Computed values

Heusler InNi2Mg | DFT-HSE06 (remark: without LO-TO splitting) | highest Γ-point phonon frequency 279 cm⁻¹
ZrTaS3Te [P3m1, trigonal], in the TaMoS3Te lattice | r²SCAN+D3(BJ) (remark: without LO-TO splitting) | highest Γ-point phonon frequency 406 cm⁻¹